Simulation summary

r2SCAN+rVV10 predicts that RhCu3Al4 intermetallic (P4/mmm) has a density of states within about 0.2 eV of the Fermi level of 0.308 states/eV per atom.

r2SCAN gives V2NiSi2 (P4/mbm) a density of 5.796 g/cm³, a mean distance to the nearest neighbour of 2.344 Å, a lattice constant a of 5.963 Å, a lattice constant c of 3.492 Å and a mean distance from the V site to its 15 nearest neighbours of 2.772 Å.

PBEsol gives hcp Al (P63/mmc) (+3.6% shear strain between [1-100] and [0001]) (remark: doubtful) an energy relative to the unstrained cell of 2.070 meV/atom.

Stillinger-Weber (force field) predicts that CdHgZn3S5 (cadmium mercury zinc sulfide) (R3m) has a shear modulus (Hill average) of 31.70 GPa, a Young's modulus (Hill average) of 84.49 GPa, an elastic constant C11 of 134.6 GPa, an elastic constant C12 of 61.52 GPa, an elastic constant C13 of 58.44 GPa and an elastic constant C33 of 130.8 GPa.